{"compound": "Li2PbF6", "space_group": "P-31m", "method": "GGA-PBEsol", "heat of formation [eV per atom]": -2.44}
{"compound": "Y-In-Al compound Y3In2Al", "space_group": "No. 123", "method": "GGA-PBEsol", "remark": "doubtful", "intraband plasma energy for polarisation parallel to the c axis [eV]": 2.381}
{"compound": "La4S4TeSe", "space_group": "C2/m", "method": "r²SCAN", "highest Γ-point phonon frequency of the simulation cell [1/cm]": 289.4, "La2S2Te–La2S2Se mixing energy (Immm endmembers as reference) [meV per atom]": 9.552}
{"compound": "Hg3SeTe3Zn", "space_group": "No. 25", "system": "+1.6% biaxial strain in the (001) plane", "method": "Stillinger-Weber (force field)", "lowest zone-centre optic mode frequency (negative when imaginary) [1/cm]": 39.95}